## ScAg2Al (Fm-3m)
DFT-PBEsol results
ρ_el-ph (T = 300 K, lowest-resistivity direction): 18.10 μΩ-cm
electrical resistivity anisotropy ratio (max/min): 1.00
phonon-limited electrical resistivity at 77 K from the Ziman formula: 3.41 μΩ-cm
phonon-limited (1/ρ)(dρ/dT) at T = 300 K: 0.35 % per K
electron mean free time in the Drude model at 300 K: 11.4 fs
plasma frequency (PBEsol): 4.86 eV

## yttrium beryllium zinc silicide Y₂BeZn₂Si (P3m1, #156)
DFT-PBEsol results
ρ_el-ph (T = 300 K, lowest-resistivity direction): 31.09 μΩ-cm
electrical resistivity anisotropy ratio (max/min): 6.41
phonon-limited electrical resistivity at 77 K from the Ziman formula: 6.29 μΩ-cm
phonon-limited (1/ρ)(dρ/dT) at T = 300 K: 0.38 % per K
electron mean free time in the Drude model at 300 K: 13.2 fs
plasma frequency (PBEsol): 2.93 eV

## ruthenium boride Ru₅B₇ (P6̄m2, #187)
DFT-r2SCAN results
ρ_el-ph (T = 300 K, lowest-resistivity direction): 4.93 μΩ-cm
electrical resistivity anisotropy ratio (max/min): 2.21
phonon contribution to the resistivity at 77 K (Ziman formula, r2SCAN meta-GGA): 0.40 μΩ-cm
temperature coefficient of resistivity (TCR) due to electron-phonon scattering at 300 K, calculated with r2SCAN: 0.46 % per K
Drude mean free time of electrons at 300 K from the r2SCAN functional: 32.2 fs
intraband plasma energy at the r2SCAN level: 5.01 eV

## Ti-Mo-Tc compound Ti₂MoTc (Fm3̄m, #225)
DFT-PBEsol results
ρ_el-ph (T = 300 K, lowest-resistivity direction): 15.10 μΩ-cm
electrical resistivity anisotropy ratio (max/min): 1.00
phonon-limited electrical resistivity at 77 K from the Ziman formula: 2.08 μΩ-cm
phonon-limited (1/ρ)(dρ/dT) at T = 300 K: 0.37 % per K
electron mean free time in the Drude model at 300 K: 5.2 fs
plasma frequency (PBEsol): 7.92 eV

## actinium aluminum silicide AcAl₂Si₂ (P3̄m1, #164)
DFT-PBEsol results
ρ_el-ph (T = 300 K, lowest-resistivity direction): 13.42 μΩ-cm
electrical resistivity anisotropy ratio (max/min): 4.59
phonon-limited electrical resistivity at 77 K from the Ziman formula: 2.57 μΩ-cm
phonon-limited (1/ρ)(dρ/dT) at T = 300 K: 0.38 % per K
electron mean free time in the Drude model at 300 K: 13.5 fs
plasma frequency (PBEsol): 4.47 eV

## ThSbSe (P4/nmm)
DFT-r2SCAN results
ρ_el-ph (T = 300 K, lowest-resistivity direction): 14.39 μΩ-cm
electrical resistivity anisotropy ratio (max/min): 18.28
phonon contribution to the resistivity at 77 K (Ziman formula, r2SCAN meta-GGA): 4.10 μΩ-cm
temperature coefficient of resistivity (TCR) due to electron-phonon scattering at 300 K, calculated with r2SCAN: 0.35 % per K
Drude mean free time of electrons at 300 K from the r2SCAN functional: 11.7 fs
intraband plasma energy at the r2SCAN level: 4.47 eV

## KGa2Al2 (I4/mmm)
DFT-PBEsol results
ρ_el-ph (T = 300 K, lowest-resistivity direction): 10.07 μΩ-cm
electrical resistivity anisotropy ratio (max/min): 4.37
phonon-limited electrical resistivity at 77 K from the Ziman formula: 1.96 μΩ-cm
phonon-limited (1/ρ)(dρ/dT) at T = 300 K: 0.37 % per K
electron mean free time in the Drude model at 300 K: 15.2 fs
plasma frequency (PBEsol): 4.88 eV

## Y₂PI₂ (P3̄m1, #164)
DFT-PBEsol results
ρ_el-ph (T = 300 K, lowest-resistivity direction): 19.42 μΩ-cm
electrical resistivity anisotropy ratio (max/min): 33.55
phonon-limited electrical resistivity at 77 K from the Ziman formula: 4.38 μΩ-cm
phonon-limited (1/ρ)(dρ/dT) at T = 300 K: 0.37 % per K
electron mean free time in the Drude model at 300 K: 17.5 fs
plasma frequency (PBEsol): 3.12 eV

## Ru-Ga compound RuGa₂ (I4/mmm, #139)
DFT-PBEsol results
ρ_el-ph (T = 300 K, lowest-resistivity direction): 22.49 μΩ-cm
electrical resistivity anisotropy ratio (max/min): 1.39
phonon-limited electrical resistivity at 77 K from the Ziman formula: 3.69 μΩ-cm
phonon-limited (1/ρ)(dρ/dT) at T = 300 K: 0.37 % per K
electron mean free time in the Drude model at 300 K: 39.2 fs
plasma frequency (PBEsol): 2.12 eV

## Ca-Pd-Au compound Ca₂Pd₃Au (R3̄m, #166)
DFT-r2SCAN results
ρ_el-ph (T = 300 K, lowest-resistivity direction): 9.27 μΩ-cm

## CsZn2Sb2 (I4/mmm)
DFT-PBEsol results
ρ_el-ph (T = 300 K, lowest-resistivity direction): 27.68 μΩ-cm
electrical resistivity anisotropy ratio (max/min): 58.34
phonon-limited electrical resistivity at 77 K from the Ziman formula: 9.57 μΩ-cm
phonon-limited (1/ρ)(dρ/dT) at T = 300 K: 0.34 % per K
electron mean free time in the Drude model at 300 K: 7.8 fs
plasma frequency (PBEsol): 3.91 eV

## LiMg3In2 (P4/mmm)
DFT-r2SCAN results
ρ_el-ph (T = 300 K, lowest-resistivity direction): 6.74 μΩ-cm
electrical resistivity anisotropy ratio (max/min): 1.79
phonon contribution to the resistivity at 77 K (Ziman formula, r2SCAN meta-GGA): 1.40 μΩ-cm
temperature coefficient of resistivity (TCR) due to electron-phonon scattering at 300 K, calculated with r2SCAN: 0.36 % per K
Drude mean free time of electrons at 300 K from the r2SCAN functional: 11.7 fs
intraband plasma energy at the r2SCAN level: 7.29 eV